Computed values

Task: estimate the r2SCAN+rVV10 result for ScHCl₂ (P6₃/mmc).
Answer: formation energy from the elements -1.90 eV per atom

Q: What does r2SCAN meta-GGA give for Mn3Pd2Pt3 (Cmmm)?
A: The formation energy from the elements is -0.57 eV per atom.